First-principles data

Crystal & Symmetry & Case & Functional & min. optical phonon freq. at Γ (imag. as negative) [cm^-1] & Average high-frequency dielectric constant & Static refractive index n(0) averaged over directions & Linear birefringence (e-ray index minus o-ray index) \\
\hline
ordered Cs$_{0.75}$Rb$_{0.25}$Br & Im-3m & keeping the Cs$_{3}$RbCl$_{4}$ lattice & GGA-PBEsol & 50.06 & 3.426 & 1.851 & 0.000 \\